Simulation summary

- VNbO4 (space group P-421m), (100) surface, 4.7 Å film: RPBE (remark: doubtful) work function 5.05 eV